We ran rev-vdW-DF2 on orthorhombic Pd2S3 [Pmmn, #59] and found that its theoretical electronic band gap is 0.0 eV.
We ran r2SCAN meta-GGA on olivine-type Mg2SiS4 [Pnma, #62] and found that its formation energy is -1.3 eV per atom.
When the (010) surface of monoclinic HgCdO2 [C2/m, #12] is calculated with r²SCAN+rVV10, the surface formation energy is 1.0 J m⁻².
When B2 FeCo [Pm-3m, #221] is calculated with the RPA on formation and cohesion (on r²SCAN's orbitals), the RPA atomization energy per atom is 4.34 eV per atom.
We ran AFQMC on the volume (against r²SCAN) on trigonal MgZnO2 [P3m1, #156] and found that its ΔV/V (AFQMC − DFT) is 0.8 %.
When LiZrAs [P4/nmm] is calculated with r2SCAN meta-GGA, the G-modulus is 59 GPa and the modulus of elasticity is 145 GPa.
When NaBa2Al2H11 [I4/mmm] is calculated with the RPA on formation and cohesion (on r²SCAN's orbitals), the RPA atomization energy per atom is 2.68 eV per atom and the random-phase-approximation (RPA) formation energy is -0.39 eV per atom.
We ran r²SCAN+rVV10 on rhombohedral Zr5As2Te4 [R-3m, #166] and found that its G-modulus is 34 GPa and its modulus of elasticity is 85 GPa.